Simulation summary

[r2SCAN+D3(BJ)-ATM] CdPt₅P [P4/mmm]: formation energy = -0.42 eV per atom
[HISS] ZrCuAl₂ [P4/mmm]: computed band gap = 0.00 eV
[LAK] Al₃NPAs [Imm2], -0.5% uniaxial strain along [010]: energy relative to the unstrained cell = 0.238 meV/atom, uniaxial stress, positive in tension = -0.841 GPa
[PET-OMat-S (machine-learned potential)] ZnPt₂Ga [I4/mmm]: formation energy = -0.56 eV per atom
[PET-OMAD-S (machine-learned potential)] AgCuAl₂Te₄ [I4̄2m]: elastic constant C44 = 24.25 GPa, Poisson's ratio (Hill average) = 0.345, longitudinal speed of sound in a polycrystal = 3.768 km/s, transverse speed of sound in a polycrystal = 1.833 km/s, elastic Debye temperature = 200.8 K
[SCAN+rVV10] W₂B [I4/mcm]: density of states within about 0.4 eV of the Fermi level = 0.499 states/eV per atom
[HISS] ZnCo₃Al₂ [P4/mmm], on the lattice of MgCo3Al2: computed band gap = 0.00 eV
[DFT (r2SCAN)] Cs₅CuO₂Te [P4/mmm]: formation energy = -1.20 eV per atom
[PET-OMat-S (machine-learned potential)] La₂AgCu [P4/mmm] (remark: without LO-TO splitting): highest zone-center phonon frequency = 104 cm⁻¹
[hybrid DFT (HSE06)] KAuC₂ [P4/mmm]: computed band gap = 2.90 eV
[DFT (r2SCAN)] Ta₅Nb₃ [P4/mmm]: density of states within about 0.2 eV of the Fermi level = 1.342 states/eV per atom
[DFT (r2SCAN)] Li2CuGaF6 [C2/m]: formation energy = -2.62 eV per atom